DFT results

At the r2SCAN + SOC level, mobile electrons in AsPd$_2$ (Cmc2$_1$) (remark: The undoped crystal's own electrons and holes change the coefficient by 10 μV/K or more up to 10²¹ per cm³ at 300 K, up to 10²¹ at 600 K and up to 10²¹ at 900 K, and the second set's often at heavier doping and lower temperature too. Those values hang on the overlap, and on giving electrons and holes the same relaxation time. r2SCAN can close a real gap. HSE06 gives these bands no gap) shows a maximum power factor per unit relaxation time (PF/τ) at 300 K of 0.97 ×10¹⁰ W/(m K² s), a maximum power factor per unit relaxation time (PF/τ) at 600 K of 0.52 ×10¹⁰ W/(m K² s) and a maximum power factor per unit relaxation time (PF/τ) at 900 K of 0.35 ×10¹⁰ W/(m K² s).
At the HSE06 + SOC level, holes in Ba$_2$H$_6$Os (Fm$\bar{3}$m) shows a maximum power factor per unit relaxation time (PF/τ) at 300 K of 6.7 ×10¹⁰ W/(m K² s), a maximum power factor per unit relaxation time (PF/τ) at 600 K of 10 ×10¹⁰ W/(m K² s) and a maximum power factor per unit relaxation time (PF/τ) at 900 K of 10 ×10¹⁰ W/(m K² s).
At the r2SCAN + SOC level, mobile electrons in Na$_2$O$_2$Pt (Immm) shows a maximum power factor per unit relaxation time (PF/τ) at 300 K of 25 ×10¹⁰ W/(m K² s), a maximum power factor per unit relaxation time (PF/τ) at 600 K of 64 ×10¹⁰ W/(m K² s) and a maximum power factor per unit relaxation time (PF/τ) at 900 K of 90 ×10¹⁰ W/(m K² s).
According to r2SCAN + SOC, holes in InGa7Sb8 (F-43m) (remark: The undoped crystal's own electrons and holes change the coefficient by 10 μV/K or more up to 10¹⁸ per cm³ at 300 K, up to 10¹⁹ at 600 K and up to 10¹⁹ at 900 K, and the second set's often at heavier doping and lower temperature too. Those values, of which some even have their sign reversed, hang on the gap, and on giving electrons and holes the same relaxation time. r2SCAN usually makes a gap too narrow. HSE06 gives these bands a gap of 0.42 eV) has a maximum power factor divided by relaxation time at 300 K with a Seebeck coefficient magnitude of at least 100 μV/K of 3.9 ×10¹⁰ W/(m K² s), a maximum power factor divided by relaxation time at 600 K with a Seebeck coefficient magnitude of at least 100 μV/K of 13 ×10¹⁰ W/(m K² s) and a maximum power factor divided by relaxation time at 900 K with a Seebeck coefficient magnitude of at least 100 μV/K of 30 ×10¹⁰ W/(m K² s).
At the HSE06 + SOC level, holes in CdC$_6$O$_4$Cl$_2$·3H$_2$O (C2/c) (remark: The holes are so heavy that they may hop rather than move in bands, which the calculation assumes) shows a maximum power factor per unit relaxation time (PF/τ) at 300 K of 7.1 ×10¹⁰ W/(m K² s), a maximum power factor per unit relaxation time (PF/τ) at 600 K of 11 ×10¹⁰ W/(m K² s) and a maximum power factor per unit relaxation time (PF/τ) at 900 K of 12 ×10¹⁰ W/(m K² s).
According to r2SCAN + SOC, holes in bismuth tungstate (Bi$_2$WO$_6$) (C2/m) has a maximum power factor per unit relaxation time (PF/τ) at 300 K of 10 ×10¹⁰ W/(m K² s), a maximum power factor per unit relaxation time (PF/τ) at 600 K of 18 ×10¹⁰ W/(m K² s) and a maximum power factor per unit relaxation time (PF/τ) at 900 K of 25 ×10¹⁰ W/(m K² s).
According to r2SCAN + SOC, mobile electrons in Al$_2$BiInS$_6$ (C2/c) has a maximum power factor per unit relaxation time (PF/τ) at 300 K of 7.8 ×10¹⁰ W/(m K² s), a maximum power factor per unit relaxation time (PF/τ) at 600 K of 16 ×10¹⁰ W/(m K² s) and a maximum power factor per unit relaxation time (PF/τ) at 900 K of 18 ×10¹⁰ W/(m K² s).
According to HSE06, mobile electrons in DySe$_2$Tl (R$\bar{3}$m) has a maximum power factor per unit relaxation time (PF/τ) at 300 K of 30 ×10¹⁰ W/(m K² s), a maximum power factor per unit relaxation time (PF/τ) at 600 K of 75 ×10¹⁰ W/(m K² s) and a maximum power factor per unit relaxation time (PF/τ) at 900 K of 120 ×10¹⁰ W/(m K² s).
According to r2SCAN + SOC, electrons in Ag2ZnGeS4 (Pmn21) has a maximum power factor per unit relaxation time (PF/τ) at 300 K of 1.7 ×10¹⁰ W/(m K² s), a maximum power factor per unit relaxation time (PF/τ) at 600 K of 4.7 ×10¹⁰ W/(m K² s) and a maximum power factor per unit relaxation time (PF/τ) at 900 K of 10 ×10¹⁰ W/(m K² s).
According to HSE06 + SOC, mobile electrons in F$_4$SnZn (P$\bar{1}$) has a maximum power factor per unit relaxation time (PF/τ) at 300 K of 7.5 ×10¹⁰ W/(m K² s), a maximum power factor per unit relaxation time (PF/τ) at 600 K of 21 ×10¹⁰ W/(m K² s) and a maximum power factor per unit relaxation time (PF/τ) at 900 K of 36 ×10¹⁰ W/(m K² s).
At the r2SCAN + SOC level, mobile electrons in AsBa$_3$N (C2/m) shows a maximum power factor per unit relaxation time (PF/τ) at 300 K of 7.9 ×10¹⁰ W/(m K² s), a maximum power factor per unit relaxation time (PF/τ) at 600 K of 25 ×10¹⁰ W/(m K² s) and a maximum power factor per unit relaxation time (PF/τ) at 900 K of 47 ×10¹⁰ W/(m K² s).
According to r2SCAN + SOC, holes in La$_3$N$_5$Se$_2$Ta$_2$ (I4/mmm) (remark: The undoped crystal's own electrons and holes change the coefficient by 10 μV/K or more up to 10¹⁹ per cm³ at 600 K and up to 10²⁰ at 900 K, and the second set's often at heavier doping and lower temperature too. Those values, of which some even have their sign reversed, hang on the gap, and on giving electrons and holes the same relaxation time. r2SCAN usually makes a gap too narrow. HSE06 gives these bands a gap of 0.72 eV) has a maximum power factor per unit relaxation time (PF/τ) at 300 K of 5.1 ×10¹⁰ W/(m K² s), a maximum power factor per unit relaxation time (PF/τ) at 600 K of 19 ×10¹⁰ W/(m K² s) and a maximum power factor per unit relaxation time (PF/τ) at 900 K of 36 ×10¹⁰ W/(m K² s).
According to HSE06 + SOC, holes in LiNbO3-type zinc metatitanate has a maximum power factor per unit relaxation time (PF/τ) at 300 K of 13 ×10¹⁰ W/(m K² s), a maximum power factor per unit relaxation time (PF/τ) at 600 K of 37 ×10¹⁰ W/(m K² s) and a maximum power factor per unit relaxation time (PF/τ) at 900 K of 52 ×10¹⁰ W/(m K² s).
At the r2SCAN + SOC level, holes in barium zincate (BaZnO$_2$) (P3$_1$21) shows a maximum power factor per unit relaxation time (PF/τ) at 300 K of 10 ×10¹⁰ W/(m K² s), a maximum power factor per unit relaxation time (PF/τ) at 600 K of 18 ×10¹⁰ W/(m K² s) and a maximum power factor per unit relaxation time (PF/τ) at 900 K of 20 ×10¹⁰ W/(m K² s).
According to HSE06 + SOC, holes in Ba$_2$BiMgSb (Cmc2$_1$) has a maximum power factor per unit relaxation time (PF/τ) at 300 K of 4.2 ×10¹⁰ W/(m K² s), a maximum power factor per unit relaxation time (PF/τ) at 600 K of 12 ×10¹⁰ W/(m K² s) and a maximum power factor per unit relaxation time (PF/τ) at 900 K of 19 ×10¹⁰ W/(m K² s).
According to HSE06, mobile electrons in terbium disulfide (TbS$_2$) (P2$_1$/c) has a maximum power factor per unit relaxation time (PF/τ) at 300 K of 2.6 ×10¹⁰ W/(m K² s), a maximum power factor per unit relaxation time (PF/τ) at 600 K of 7.2 ×10¹⁰ W/(m K² s) and a maximum power factor per unit relaxation time (PF/τ) at 900 K of 13 ×10¹⁰ W/(m K² s).